Simulation summary

ordered Sn0.5Ge0.5O2 (No. 65), (001) in-plane biaxial strain of +2%
functional: GGA-PBEsol
lattice constant a: 6.579 Å
lattice constant b: 6.693 Å
lattice constant c: 3.021 Å
density: 6.374 g/cm³
mean distance to the nearest neighbour: 1.948 Å
shortest distance from Sn to its first shell of neighbours: 2.036 Å